First-principles data

Ti2WCu (#123) was studied in HSE (remark: without LO-TO splitting), where its highest Γ-point phonon frequency equals 299 1/cm.
Within optB88-vdW, Li2BaCaAs2 (#164) (lattice parameters set to Li2BaCaP2 values) (remark: without LO-TO splitting) is found to have a highest Γ-point phonon frequency of 448 1/cm.
Pd7In (#139) (+2% uniaxial deformation along [100]) was studied in GGA-PBEsol (remark: without LO-TO splitting), where its highest Γ-point phonon frequency equals 218 1/cm.
Within optB88-vdW, InSbTe3 (R3m) (+4.5% shear strain between [1-100] and [0001]) (remark: without LO-TO splitting) is found to have a highest Γ-point phonon frequency of 158 1/cm.
Ru2PtAl3 (#65) (at p = 4.5 GPa) was studied in r²SCAN (remark: without LO-TO splitting), where its highest Γ-point phonon frequency equals 365 1/cm.
Within r²SCAN, IrPS (#198) (+1.2% uniaxial deformation along [001]) (remark: without LO-TO splitting) is found to have a highest Γ-point phonon frequency of 471 1/cm.
L12 CrNi3 (#221) (+1% uniaxial deformation along [001]) was studied in SevenNet-l3i5 (machine-learned potential) (remark: without LO-TO splitting), where its highest Γ-point phonon frequency equals 284 1/cm.
LiBiH6 (P312) was studied in HSE (remark: without LO-TO splitting), where its highest Γ-point phonon frequency equals 1619 1/cm.
Within GGA-PBEsol, MgGeSe2 (#164) (remark: without LO-TO splitting) is found to have a highest Γ-point phonon frequency of 271 1/cm.
ordered Ge0.5Si1.5C3 (#8) was studied in r²SCAN (remark: without LO-TO splitting), where its highest Γ-point phonon frequency equals 1058 1/cm.
Within PET-OMat-S+D3(BJ) (machine-learned potential), BeMgSn2Sb4 (I-42m) (remark: without LO-TO splitting) is found to have a highest Γ-point phonon frequency of 492 1/cm.
Within MACE-MPA-0 (machine-learned potential), PbS2 (#227) (lattice parameters set to SnS2 values) (remark: without LO-TO splitting) is found to have a highest Γ-point phonon frequency of 270 1/cm.